With r2SCAN, against HSE06's band edges, we obtain for N on O's site in La5Nd3O12 [P3m1] (remark: 4f levels left out) a defect's donor level, below the conduction-band bottom of 3.49 eV, a defect's acceptor level, above the valence-band top of 2.28 eV and a depth of N's deepest level of 2.28 eV.